DFT results

Within r2SCAN+rVV10, the reaction O-[C6H15Si]* + Hf(NMe2)4 → O-Hf(NMe2)3* + [C6H15Si]NMe2 (Hf(NMe2)4 = tetrakis(dimethylamido)hafnium) at a full inhibitor layer of butyl(dimethylamino)dimethylsilane (bound by SiMe2(nBu)(NMe2) + H* → SiC6H15* + C2H7N; 2.1 per nm²) on a-SiO2 slab with 4.1 surface OH per nm² (in-plane cell area 1.45 nm²) (remark: not checked against measurements; one patch of a glass that a learned potential made; the slab has a lower form) is found to have a ΔE, separated reactants → adsorbed products of 0.54 eV.
Within RPBE//r2SCAN+rVV10, the reaction 1/2 F2(g) → F(surface) on initially bare Si0.5Ge0.5(100), with buckled dimers (p(2×2)), after adsorbing 3.3 F per nm² (1.23 nm² cell) (remark: r2SCAN+rVV10 missed its lab check on metals; one random arrangement of the alloy) is found to have a mean reaction energy between zero coverage and this coverage of -4.17 eV and a ΔEr averaged over the coverage interval starting at 1.6 nm⁻² and ending at this coverage of -4.23 eV.
Within B2GP-PLYP-D3(BJ)//ωB97X-D3(BJ), gaseous AlH3(py) (name: trihydrido(pyridine)aluminium) (remark: not checked against measurements) is found to have a first vertical ionization energy of 9.40 eV, an adiabatic ionization energy of 8.26 eV, a VEA of 0.28 eV, an AEA of 0.70 eV and a vertical detachment energy of the anion of 0.94 eV.
A substitutional selenium atom neighboring oxygen in an interstitial position in diamond cubic elemental silicon (net magnetization 1 μB (q = +1), 0 μB (q = 0)) was studied in HSE06 hybrid DFT (remark: such values missed their lab check), where its E_rel (q = +1, from the q = 0 geometry) equals 0.02 eV, its Huang–Rhys factor in charge state +1, starting from the geometry of charge state 0 equals 0.78, its effective vibrational energy ħΩ of the charge +1 state along the +1/0 configuration coordinate equals 29 meV, its E_rel (q = 0, from the q = +1 geometry) equals 0.02 eV, its Huang–Rhys factor in charge state 0, starting from the geometry of charge state +1 equals 0.76 and its effective vibrational energy ħΩ of the charge 0 state along the +1/0 configuration coordinate equals 28 meV.
An O atom (bonded to 3 Ga; 2.94 Å from the defect) at an O vacancy (charge 0; the missing O was bonded to 3 Ga; nearest metals Ga at 1.5 Å, Ga at 1.7 Å, Ga at 2.7 Å, Zn at 3.1 Å and Zn at 3.2 Å) in amorphous gallium zinc oxide with an atomic Ga:Zn ratio of 1:1 was studied in r2SCAN meta-GGA (remark: not checked against measurements; a learned potential made the glass; with the core hole its sign may differ), where its O 1s binding energy shift in the initial-state approximation, relative to the O mean in the pristine film equals -0.19 eV and its O 1s binding energy shift without final-state effects, relative to the same atom in the absence of the defect equals -0.31 eV.
Hydrogen in an interstitial position neighboring a native oxygen interstitial in indium gallium zinc oxide (P2/m) (-1 charge state, Ga and Zn arranged in ordered rows) was studied in r2SCAN meta-GGA (remark: such values missed their lab check), where its initial-state O 1s core-level binding energy shift relative to the pristine crystal for an atom 5.0 Å from the defect center equals -0.71 eV and its initial-state chemical shift of the O 1s binding energy with respect to the defect-free host, averaged over 2 atoms located 5.1 Å from the center of the defect equals -0.84 eV.
The reaction Mo(NtBu)2(NMe2)2 → MoC12H30N4* (in which the surface's N-Si bond parts; Mo(NtBu)2(NMe2)2 = bis(tert-butylimido)bis(dimethylamido)molybdenum) on a-Si3N4 surface bearing 4.3 NH2 groups and 4.3 NH groups per nm² (surface cell area 2.33 nm², p = 10 Pa) was studied in transition-state theory on r2SCAN+rVV10 (remark: this method missed its lab check on sticking probabilities; its edge-sharing tetrahedra may be unusually reactive; one patch of a glass that a learned potential made; other bonds change too; the slab has a lower form; with estimated vibrations), where its log₁₀ of the net reaction rate per surface site (s⁻¹) at 150 °C, side reactions ignored equals -8.8, its log₁₀ of the net reaction rate per surface site (s⁻¹) at 250 °C, side reactions ignored equals -8.1, its log₁₀ of the net reaction rate per surface site (s⁻¹) at 350 °C, side reactions ignored equals -7.6 and its log₁₀ of the net reaction rate per surface site (s⁻¹) at 450 °C, side reactions ignored equals -7.3.
Within B2GP-PLYP-D3(BJ)//ωB97X-D3(BJ), the gas-phase ion-pair formation e⁻ + SiH(OEt)3 → SiH(OEt)2⁺ + OEt⁻ + e⁻ (remark: not checked against measurements) is found to have an Eth (thermochemical, 0 K) of 9.67 eV.
Within DFT-LDA, wurtzite ZnO with Mg on 33.3% of the cation sites ((0001) film at -3% biaxial strain, one quasi-random Zn32Mg16O48 cell) (remark: not checked against measurements) is found to have a kt^2 of 5.4 %.
Within RPBE on r2SCAN geometries, Pt_Ta in a-Ta50Si20N30 (avg. over sites) (remark: not checked against measurements; a learned potential made the glass; some hops differ from the host atom's; sites were chosen for an easy hop of the host's atom) is found to have an E_bind to an adjacent Ta vacancy (> 0 for attraction) of 0.14 eV and an activation energy offset from tantalum self-diffusion by vacancy hopping (migration energy difference minus vacancy binding energy) of -1.08 eV.
Within ωB97M-V//ωB97X-D3(BJ), gaseous Te(OMe) (name: methoxotellurium) is found to have a Te 5p weight in the hole orbital created by vertical ionization of 94 % and an RMS radius of the vertically ionized orbital of 1.6 Å.
Within r2SCAN meta-GGA, a Ga atom (bonded to 4 O; 3.76 Å from the defect) at interstitial H (charge -1; as H on metal; nearest metals Ga at 1.7 Å, Ga at 2.0 Å, Ga at 2.5 Å, Zn at 2.9 Å and Ga at 3.1 Å) in amorphous gallium zinc oxide with an atomic Ga:Zn ratio of 5:1 (remark: such values missed their lab check; a learned potential made the glass; usually not the lowest form at this charge) is found to have a quadrupole interaction constant C_Q of the ⁷¹Ga nucleus of -14.6 MHz and an EFG tensor asymmetry of 0.86.
Within PBE0-D3(BJ)//ωB97X-D3(BJ), the gas-phase dissociation InMe(SiMe3) → In(SiMe3) + CH3 (remark: not checked against measurements) is found to have a D_0 of 1.45 eV.
a free-standing ZrO2 slab (parent phase: polar orthorhombic Pca21, orientation: (101), cation layers: 6) (polar along c, each face carrying 3 H2O per 37 Å² cell, with 1 H⁺ fewer on the positive face and 1 more on the negative face) was studied in PBEsol on r2SCAN+rVV10 geometries (remark: not checked against measurements), where its surface energy per unit area (mean of both faces, relative to the crystal and free H2O at 0 K) equals -0.17 J/m², its energy measured from the monoclinic (P21/c) bulk and a reservoir of free H2O at 0 K equals -14.6 meV per cation, its E_rel of the parent crystal (reference: bulk monoclinic P21/c) equals 52.3 meV per cation and its ΔE_ads per cell for H2O on the clean film (negative for exothermic adsorption) equals -8.672 eV.
Within a collision-limit estimate on r2SCAN-D4//PBE0-D3(BJ), the gas-phase reaction Ni(CO)3(SMe2) → Ni(CO)2(SMe2) + CO (remark: not checked against measurements) is found to have a log10 of the upper-bound first-order rate constant (s⁻¹) in the high-pressure limit at 200 °C of 3.0, a log10 of the upper-bound first-order rate constant (s⁻¹) in the high-pressure limit at 300 °C of 5.6 and a log10 of the upper-bound first-order rate constant (s⁻¹) in the high-pressure limit at 400 °C of 7.4.
The 14 O atoms (those within 4 Å of the defect) at an O vacancy holding one H (charge +1; as H on metal; the missing O was bonded to 3 Ga; nearest metals Ga at 2.0 Å, Ga at 2.2 Å, Ga at 2.7 Å, Ga at 3.0 Å and Ga at 3.3 Å) in amorphous indium gallium oxide with an atomic In:Ga ratio of 1:5 was studied in r2SCAN meta-GGA (remark: not checked against measurements; a learned potential made the glass; includes a lasting rearrangement of the glass; without the cell's charged background, about 0.2 eV higher per unit of positive charge), where its initial-state ⟨EB(defect) − EB(no defect)⟩ for the O 1s level of the same atoms equals 0.33 eV.